crystal  case  method  remark  result
hydroxylated (101) face of α-cristobalite SiO2 with 4.9 OH nm⁻² present as single silanols  band of the rock of CH3 bonded to C (mixed with the antisymmetric Hf-O stretch of O bonded to C and Hf; the 4th highest in wavenumber of 5 such; one mode per cell) at the reacting site after the step O-H* + Hf(OiPr)4 → O-Hf(OiPr)3* + iPrOH, cell area 1.6 nm²  GGA-PBEsol  not checked against measurements; another conformer than in r2SCAN+rVV10; the product may have lower forms; rough, from few k-points  IIR per cell (in-plane, x + y) 19 km/mol
Si(110) slab with H atoms on the remaining surface sites  band of the bend of SiH bonded to Ge and two Si (2 modes per cell) beside the reacting site before the step Si2H6(g) → Si2H5* + H* (at two bonded surface atoms (bare Si and bare Ge)), cell area 1.3 nm²  GGA-PBEsol  not checked against measurements  IR intensity per cell with the field normal to the surface 0.9 km/mol
a-InGaZnO4 surface at a coverage of 6.9 OH/nm²  band of the symmetric Al-C stretch of CH3 bonded to Al (mixed with the rock of CH3 bonded to Al; one mode per cell) at the reacting site after the step O-H* + AlMe3 → O-AlMe2* + CH4, cell area 1.2 nm²  GGA-PBEsol  not checked against measurements; one small patch, and a learned potential made the glass; the product may have lower forms; rough, from few k-points  IIR per cell (in-plane, x + y) 73 km/mol